[GGA-PBEsol] Ni5Ga4Al (P4/mmm): electronic density of states near the Fermi level (within about 0.2 eV) = 0.410 states/eV per atom, Hill-averaged shear modulus GH = 54.59 GPa, Young's modulus (Voigt–Reuss–Hill average) = 148.4 GPa, elastic stiffness coefficient c11 = 201.4 GPa, elastic stiffness coefficient c12 = 164.3 GPa, elastic stiffness coefficient c13 = 161.6 GPa
[EAM (force field)] Mg2PtAl (P6_3/mmc): bulk modulus B = 52 GPa
[r2SCAN+D3(BJ)] In2Se2S3 (C2/m): E_form = -0.42 eV per atom
[MGGAC] RuCu4Al5 (Cm), neutral copper vacancy defect (v_Cu) (next to 6 Al, 3 Cu and 1 Ru), 30 atoms per supercell: electronic density of states near the Fermi level (within about 0.4 eV) = 0.333 states/eV per atom
[r²SCAN] CuAl2-type Ta2Ni, lithium replacing nickel (Li_Ni), 12.5% Li substitution: unit cell dimension a = 6.192 angstrom, cell parameter along the c axis = 4.847 angstrom, average distance from the dopant site to its 10 nearest neighbors = 2.606 angstrom, volumetric strain based on volume per atom = 0.233 %
[HSE06] Zr5Fe4Co (P4/mmm), (110) surface, 8.9 Å film: calculated band-gap energy = 0.00 eV
[N12] Ca4S3 (R-3m), (10-11) surface plane, film 6.8 angstroms in thickness: work function φ = 3.42 eV
[WC] body-centered cubic Sr, (111) surface plane, film 13.5 angstroms in thickness: surface energy = 0.72 J/m2